* a-InGaZnO₄ (low density, 5.24 g/cc), In atom (bonded to 5 O; 3.49 Å from the defect) at an O vacancy (charge 0; the missing O was bonded to 2 In and 1 Ga; nearest metals In at 2.4 Å, In at 2.5 Å, Ga at 3.1 Å, Ga at 3.4 Å and In at 3.5 Å): LAK on r2SCAN geometries (remark: such values missed their lab check, which had only other elements; a learned potential made the glass; the sign means little, as η is near 1) indium-115 quadrupolar coupling C_Q 181 MHz